Formula; Symmetry; Case; Functional; Remark; Result
Mg₆Ba₂Ge₃; P31m; Ga dopant on a Ge site, 1-in-9 replacement; DFT-HSE06; -; N(E) within ~0.4 eV of E_F 0.321 states/eV per atom
Al₂Sc (112̄0); P6/mmm; 13.4 Å thick layer; DFT-HSE06; -; N(E) within ~0.2 eV of E_F 0.365 states/eV per atom
AlZnSbTe (112̄0); R3m; 8.7 Å thick layer; PET-OMAD-S (machine-learned potential); -; surface energy γ 0.46 J m⁻²
Ga₆Ag; P4/mmm; Sn dopant on a Ga site (12-fold site), 1-in-24 replacement; DFT-HSE06; -; substitution energy E_sub 0.33 eV
Sn₄Pt; P4/nbm; -; DFT-PBEsol; doubtful; N(E) within ~0.2 eV of E_F 0.431 states/eV per atom
ThLa₂CaN₄ (100); I4/mmm; 5.1 Å thick layer; r2SCAN+D4; -; E_vac − E_VBM 2.62 eV
TaHf₂Se₆; -; neutral antisite Ta on the Hf sublattice in a sheet, supercell of 36 atoms; vdW-DF2; -; vacuum work function 5.31 eV
MoTa₂ZrS₈; Pmm2; neutral vacancy on the Ta sublattice (site 2 of 2), pure-element reservoirs, 24-atom supercell; DFT-r2SCAN; doubtful: it includes the strain energy of another functional's geometry; E_form 6.21 eV
InTlCu₂S₄; I4̄; Ti dopant on an In site, 1-in-4 replacement; DFT-HSE06; doubtful: it includes the strain energy of another functional's geometry; substitution energy E_sub -0.91 eV
Sc₂GeTe (112̄0); R3m; 4.0 Å thick layer; DFT-HSE06; -; theoretical band-gap energy 0.51 eV
In₃Ru; -; (100)-cut slab, approx. thickness 10 Å, Ga instead of the outermost In; DFT-HSE06; -; vacuum work function 4.29 eV
Ir₂P₃N; P2₁; -; DFT-r2SCAN; -; electron effective mass 1.43 m0
Al₅Co₄Ru; P4/mmm; -; PET-OMat-S (machine-learned potential); -; formation enthalpy -0.61 eV/atom
Ge4SSe3; -; Sb substituting for Ge (site 1 of 3) in a sheet, 1 in 16; DFT-PBEsol; doubtful; vacuum work function 3.48 eV
RhCoTe₂Br₂; Pm; -; rVV10; -; "hole conductivity effective mass (directional harmonic mean) 1.249 m0; G_H 15.97 GPa; isotropic Young's modulus in the Voigt–Reuss–Hill (VRH) scheme 41.67 GPa; ΔH_mix relative to CoTeBr (R3m) and RhTeBr (R3m) 6.363 meV/atom; VRH Poisson's ratio 0.305"
VTiN; P3m1; neutral vacancy on the N sublattice, supercell of 27 atoms; DFT-PBEsol; -; N(E) within ~0.4 eV of E_F 0.669 states/eV per atom